## AlCHfTa in P6_3mc
r²SCAN results
ρ: 10.84 g/cc
signed distance to the hull of all other phases (positive above): 27 meV/atom
cohesive energy per atom: 7.08 eV per atom
total density of states (TDOS) at EF: 0.29 per eV per atom